First-principles data

* PdSe3SnTe (#4), +1% [010] uniaxial strain: r2SCAN meta-GGA cell length a 6.564 Å, b-axis length 6.217 Å, unit-cell parameter c 7.882 Å, mass density 6.089 g/cm³, average nearest-neighbour interatomic distance 2.551 Å, shortest Pd nearest-neighbour distance 2.460 Å
* Mg2STe6Zn5 (#8): PET-MAD-S 1.6 (machine-learned potential) Voigt–Reuss–Hill shear modulus 21.00 GPa, Hill Young's modulus E_H 54.55 GPa, Poisson's ratio (Voigt–Reuss–Hill average) 0.299, polycrystalline longitudinal sound velocity 3.867 km/s, S-wave velocity of the polycrystalline material 2.071 km/s, Debye temperature (elastic) 225.6 K
* NiRu3 (#25): r2SCAN meta-GGA density of electronic states g(E) within roughly 0.2 eV on either side of the Fermi level 0.981 states/eV per atom, average Fermi velocity 3.646 10⁵ m/s
* SnTa2W3 (#65): PET-OMat-S (machine-learned potential) softest optical mode frequency at q = 0 (negative if unstable) 55.40 1/cm
* Fe3Co4Ga2 (P-3m1): DFT-LDA magnetization M 1.36 Bohr magnetons per atom
* AlC2Cr2Hf (#194): PBEsol+DMFT largest paramagnetic-state d-shell local moment at long times 1.138 μB, maximum equal-time d-shell moment 2.224 μB, m*/m_band 2.329
* Ta2Mo3C2N3 (P3m1): MACE-MPA-0 (machine-learned potential) softest optical mode frequency at q = 0 (negative if unstable) 51.77 1/cm
* Ti8P2Sb5As (Fmm2): SevenNet-0 (machine-learned potential) (remark: doubtful: it relaxed to a cell whose proportions differ from the given one's by over 8%) Voigt–Reuss–Hill shear modulus 35.30 GPa, Hill Young's modulus E_H 94.23 GPa, Poisson's ratio (Voigt–Reuss–Hill average) 0.335, polycrystalline longitudinal sound velocity 4.874 km/s, S-wave velocity of the polycrystalline material 2.429 km/s, Debye temperature (elastic) 301.1 K
* Ba5Bi2OSe (#123): SevenNet-0+D3(BJ) (machine-learned potential) Voigt–Reuss–Hill shear modulus 12.86 GPa, Hill Young's modulus E_H 33.86 GPa, C11 53.82 GPa, C12 23.04 GPa, C13 18.83 GPa, C33 48.63 GPa
* NaIn4I5 (R-3m): PET-OMat-S (machine-learned potential) incompressibility 14 GPa
* TeZn (#181), P = 6 GPa: HSE06 hybrid DFT calculated E_g (direct) 1.843 eV, harmonic mean of the directional hole effective masses 0.307 m₀ [experimental value: TeZn (cubic, F-43m) at ambient pressure: band gap = 2.28 eV (300 K, direct); TeZn (phase not stated) at ambient pressure: hole mass = 0.6 m_e (300 K, zincblende and wurtzite not distinguished)]
* Ge2W (#139): SCAN calculated band gap E_g 0.00 eV